Crystal, Space group, System, Theory, Remark, Result, lab value
Cd2Zn3O5, No. 33, -, hybrid DFT (HSE06), -, calculated least direct gap 1.76 eV; calculated band gap with spin-orbit coupling 1.75 eV, "Cd0.4Zn0.6O (alloy, wurtzite, P63mc): optical gap 2.95 eV (direct, electrodeposited polycrystalline film, optical transmission)"
KTaSeS, No. 186, (0001) surface, r²SCAN+rVV10, may be polar, surface energy 0.63 J/m², -